sellaite (magnesium fluoride), (001) biaxial strain, ε = -1.2% by r2SCAN+D3(BJ) => lowest zone-center optical phonon frequency (negative if imaginary) 66.24 cm^-1, average high-frequency dielectric constant 1.959, isotropically averaged refractive index n(λ → ∞) 1.400, signed birefringence (nε − nω) 0.014; vs expt.: unstrained MgF2 (P42/mnm): size of the birefringence 0.012 (single crystal, at 589.3 nm); unstrained MgF2 (rutile, P42/mnm): electronic permittivity 1.9; unstrained MgF2 (tetragonal, P42/mnm): refractive index 1.38 (anisotropic)
GaInSeTe (space group No. 187) by MACE-MPA-0+D3(BJ) (machine-learned potential) => lowest zone-center optical phonon frequency (negative if imaginary) 19.44 cm^-1
indium aluminum gallium arsenide In3AlGa2As6 (space group No. 157) by DFT (PBEsol) => lowest zone-center optical phonon frequency (negative if imaginary) 45.86 cm^-1
ThFe4Al8 (space group I4/mmm) by MACE-MPA-0 (machine-learned potential) => lowest zone-center optical phonon frequency (negative if imaginary) 96.91 cm^-1